Within DFT-PBEsol, EuIrGe2 (space group R-3m) (remark: doubtful: differences from other cells or methods may come from unequal k-meshes, smearings or other settings) is found to have a Hill shear modulus of 34.72 GPa, an E_VRH of 93.25 GPa, a second-order elastic constant C11 of 208.3 GPa, a second-order elastic constant C12 of 114.8 GPa, a second-order elastic constant C13 of 62.55 GPa and a second-order elastic constant C33 of 96.27 GPa.

CdAlSbS (space group R3m) was studied in DFT-PBEsol, where its Hill shear modulus equals 23.55 GPa, its E_VRH equals 61.76 GPa, its second-order elastic constant C11 equals 91.49 GPa, its second-order elastic constant C12 equals 37.00 GPa and its second-order elastic constant C13 equals 33.30 GPa.

Within DFT-PBEsol, Hf2NbInC (space group P4/mmm) is found to have a Hill shear modulus of 68.45 GPa, an E_VRH of 180.5 GPa, a second-order elastic constant C11 of 272.0 GPa, a second-order elastic constant C12 of 100.3 GPa, a second-order elastic constant C13 of 102.4 GPa and a second-order elastic constant C33 of 344.9 GPa.

MgVPd2 (space group P4/mmm) was studied in PET-OMAD-S (machine-learned potential), where its Hill shear modulus equals 66.98 GPa, its E_VRH equals 173.4 GPa, its second-order elastic constant C11 equals 230.8 GPa, its second-order elastic constant C12 equals 76.07 GPa, its second-order elastic constant C13 equals 115.0 GPa and its second-order elastic constant C33 equals 192.0 GPa.